DFT results

Crystal	Space group	Theory	Result
C8H10K2O10	P21/c	r2SCAN+rVV10	gap slope with pressure 0.4 meV/GPa; calculated gap slope with log volume -0.01 eV; calculated least direct gap slope with log volume 0.03 eV; hydrostatic bulk modulus 24.8 GPa
As2Se2S	R3m	r2SCAN+rVV10	gap slope with pressure -28.8 meV/GPa; calculated gap slope with log volume 1.00 eV; hydrostatic bulk modulus 34.8 GPa